DFT results

[PBEsol] 6H-silicon carbide, P63mc starting geometry (form 2): total energy with respect to the P3m1 structure = -0.37 meV atom⁻¹